Calculated properties

a-In–Ga–Zn–O with cation ratio In:Ga:Zn = 3:1:2, O atom (bonded to 1 In and 2 Ga; 3.59 Å from the defect) at interstitial H (charge -1; as a hydroxyl; nearest metals Ga at 2.5 Å, In at 2.8 Å, Zn at 2.8 Å, Zn at 3.2 Å and Ga at 3.3 Å) by DFT-r2SCAN (remark: such values missed their lab check; a learned potential made the glass; it may ionize in a larger cell; metals trap two of the electrons, and in HSE06 such forms are almost never as stable as charge +1) => ¹⁷O quadrupole coupling constant (C_Q) 3.94 MHz, EFG asymmetry parameter η 0.42
V_O in a-In-Zn-O (In:Zn = 1:5), Fermi level at the conduction band minimum, against ½O2 by DFT-HSE06 (remark: a learned potential made the glass; not checked against measurements) => inter-sample standard deviation of the lowest formation energy plus the long-range migration barrier, charge state +2 0.23 eV
indium zinc oxide (amorphous, 5 In per 1 Zn), metal atom (of those within 4 Å) whose 1s level changes most at an O vacancy (charge +2) by LAK ΔSCF on r²SCAN geometries (remark: not checked against measurements; a learned potential made the glass; some sites aren't minima in HSE06; some sites include a lasting rearrangement of the glass) => intersite spread in the chemical shift of the In 3d photoelectron binding energy (1σ, restricted to the 7 sites where that atom is In) 0.26 eV
isolated neutral Mo–Te diatomic system, lowest electronic state found, the interaction energy over the bare nuclei's repulsion by scalar-relativistic r²SCAN (remark: not checked against measurements) => screening function χ at an internuclear separation of 0.8 Å 0.0158, screening function χ at an internuclear separation of 0.9 Å 0.0112, screening function χ at an internuclear separation of 1 Å 0.00818, screening function χ at an internuclear separation of 1.1 Å 0.00601, screening function χ at an internuclear separation of 1.2 Å 0.00440, screening function χ at an internuclear separation of 1.3 Å 0.00320
5-layer-thick WSe2 film stacked AbA-BaB-AcA-BaB-AbA, sites lettered from the bottom, anions in capitals by HSE06 on r²SCAN+rVV10 geometries (remark: not checked against measurements) => computed band gap Eg 1.63 eV
NiAl(110) slab with one P atom substituted at the Ni site 0.2 Å below its Al/Ni-terminated surface, P relaxes off the site by BEEF-vdW on rescaled rev-vdW-DF2 geometries (remark: the same calculation in rev-vdW-DF2 missed its lab check on pure metals) => reaction energy for substituting P for Ni, consuming PH3(g) and releasing 3/2 H2(g) and ferromagnetic Ni(s) 0.31 eV, E_seg (vs. equivalent site 4.2 Å deep, negative when this site is preferred) -1.76 eV
tetragonal P4mm PbTiO3(001) slab between two Co-terminated CoAl(001) contacts held at the same potential, 17 cation planes thick, ending in PbO, CsCl-type CoAl strained to fit the film, abrupt single-domain model by r²SCAN+rVV10 (remark: not checked against measurements) => lower principal misfit strain in the electrode fitted to the film (+ tensile, − compressive) -2.6 %, higher principal misfit strain in the electrode fitted to the film (+ tensile, − compressive) -2.6 %
a-In–Ga–Zn–O with cation ratio In:Ga:Zn = 2:1:1, O atom (bonded to 2 In and 2 Zn; 3.72 Å from the defect) at an O vacancy holding two H (charge +2; as one H on metal and a hydroxyl; the missing O was bonded to 4 In; nearest metals In at 2.0 Å, In at 2.3 Å, In at 2.4 Å, In at 2.7 Å and In at 3.6 Å) by DFT-r2SCAN (remark: such values missed their lab check; a learned potential made the glass) => ¹⁷O quadrupole coupling constant (C_Q) -2.78 MHz, EFG asymmetry parameter η 0.42
Heusler LiAg2In by PBEsol + Boltzmann transport (remark: the same calculation in r2SCAN missed its lab check) => phonon-limited electrical resistivity at 295 K 6.86 micro-ohm cm, phonon-limited electrical resistivity at 373 K 8.76 micro-ohm cm, phonon-limited electrical resistivity at 673 K 16.0 micro-ohm cm
N at the Σ5 (001) twist grain boundary in bcc Mo, interstitial, 1.01 solute atoms per nm² by r²SCAN + Landauer transport (remark: this method missed its lab check on pure metals' clean boundaries; may not be converged) => solute-induced increase in specific grain boundary resistance 0.040 fΩ m², Sharvin-corrected specific resistance 1.15 fΩ m², mean electron reflectivity 58.8 %, Landauer G/A 0.5096 ×10¹⁵ S/m²
reaction Ir(CH2CHCH2)3(g) + 6 HCHO(g) → Ir(s) + 9/2 C2H4(g) + 6 CO(g) + 9/2 H2(g) by CCSD(T) with measured sublimation enthalpies => ΔHr at 298 K -0.08 eV
amorphous In-Ga-Zn oxide (In:Ga:Zn = 4:2:3), O atom (bonded to 3 In; to 3 In and 1 Zn without the defect; 2.57 Å from the defect) at an O vacancy (charge +2; the missing O was bonded to 1 In, 1 Ga and 2 Zn; nearest metals Zn at 2.1 Å, In at 2.5 Å, Ga at 2.6 Å, Zn at 2.7 Å and Zn at 3.5 Å) by LAK on r²SCAN geometries (remark: such values missed their lab check; a learned potential made the glass; includes a lasting rearrangement of the glass) => ¹⁷O quadrupole coupling constant (C_Q) 4.23 MHz
the gas-phase reaction Si(CH3)3(OCH(CH2N(CH3)2)(CH3)) → CH3N(CH3)CH2CHCH2 + Si(CH3)3(OH) by rev-vdW-DF2//PBE0-D3(BJ) (remark: not checked against measurements) => molar reaction enthalpy at 298 K 62.6 kJ/mol
AbA/BcB/CaC/AbA/BcB/CaC/AbA-stacked 7-layer WS2, sites lettered from the bottom, anions in capitals by HSE06 on r²SCAN+rVV10 geometries (remark: not checked against measurements) => layer-resolved VBM weight (layer 6, numbered bottom to top) 37 %, layer-resolved VBM weight (layer 7, numbered bottom to top) 12 %, K-point conduction-band minimum (CBM) measured from the upper-surface vacuum level -4.096 eV, CBM weight on layer 1 from the bottom 100 %, CBM weight on layer 2 from the bottom 0.00 %, CBM weight on layer 3 from the bottom 0.00 %
free-standing ZrO2 slab (parent phase: tetragonal P42/nmc, orientation: (110), cation layers: 6), indexed on a 3.6 × 3.6 × 5.2 Å cell, bare by r²SCAN on r²SCAN+rVV10 geometries (remark: not checked against measurements) => parent bulk phase energy with the monoclinic (P21/c) bulk set to zero 79.8 meV per cation
a-InGaZnO4 (low density, 5.24 g/cc), O atom (bonded to 2 Ga and 1 Zn; 3.54 Å from the defect) at an O vacancy holding one H (charge -1; as H on metal; the missing O was bonded to 1 In and 2 Zn; nearest metals Zn at 1.9 Å, In at 2.4 Å, Zn at 2.8 Å, Ga at 3.2 Å and Ga at 3.4 Å) by DFT-r2SCAN (remark: not checked against measurements; a learned potential made the glass; metals trap two of the electrons, and in HSE06 such forms are almost never as stable as charge +1; without the cell's charged background, about 0.2 eV higher per unit of positive charge; with the core hole its sign may differ) => initial-state O 1s binding energy relative to the average for oxygen in the defect-free film 0.98 eV, initial-state contribution to the O 1s binding energy shift, referenced to the same atom with no defect present 0.53 eV
tetragonal (P42/nmc) ZrO2:Mg with Mg at a cation-site fraction of 3.12% and compensating V_O at an O-site fraction of 1.56%, clamped to the polar phase's (001) plane at -2% biaxial strain, in its own lowest orientation, one quasi-random Zr31MgO63 cell by DFT (LDA) (remark: not checked against measurements) => average high-frequency dielectric constant ε∞ 5.52
the gas-phase ion-pair formation e⁻ + SeF5 → SeF4⁺ + F⁻ + e⁻ by PBE0-D3(BJ)//ωB97X-D3(BJ) (remark: not checked against measurements) => thermodynamic threshold (T = 0 K) 10.33 eV
bare m-HfO2(001) in a rearranged geometry after 1:2 exchange of oxygen for chlorine at 0.9 O sites/nm², 1.05 nm² cell by r²SCAN+rVV10 => ΔV_vac relative to the unmodified surface, referenced to the bulk-like potential in the slab interior 0.33 eV
clean AlN(10-10) surface with an adsorbed Mn_5 cluster, lowest flat-lying form by r²SCAN+rVV10 => closest Mn···Mn contact within the cluster 2.61 angstrom, min. distance to a surface nitrogen atom 1.96 angstrom, overall charge state of the cluster from Bader charge analysis 1.51 e, cluster-projected net spin moment, Hirshfeld scheme 4.9 μ_B, energy to detach the cluster from the support with its shape held frozen (positive if bound) 9.94 eV
Gd-doped wurtzite Al0.75Sc0.25N with Gd on 12.5% of cation sites, stress-free, one quasi-random Al30Sc12Gd6N48 cell, uniform polarization reversal through the layered hexagonal structure by DFT-PBEsol => spontaneous polarization Ps (half the switched charge along c) 103.1 μC/cm2
Ge in Fd-3m, in tension along [110], other stresses relaxed by DFT-PBEsol => σ_true (tension, ε = 15%) 10.6 GPa, σ_true (tension, ε = 17.5%) 10.9 GPa, σ_true (tension, ε = 20%) 10.6 GPa
Be/Sn co-substituted wurtzite GaN with cation-site fractions of 12.5% Be and 12.5% Sn, stress-free, one quasi-random Ga36Be6Sn6N48 cell, single domain by r²SCAN+rVV10 => e33^clamped-ion -0.79 C/m², internal-strain contribution to the piezoelectric constant e33 1.68 C/m², elastic stiffness coefficient C33, clamped-ion contribution 452 GPa
bulk solid phase of NiCl2 in R-3m, etch reaction NiCl2(s) + CH4(g) → NiCl(CH3)(g) + HCl(g) by rev-vdW-DF2//r²SCAN+rVV10 (remark: only r2SCAN+rVV10 has a lab check's verdict) => energy of the overall reaction per atom removed 3.87 eV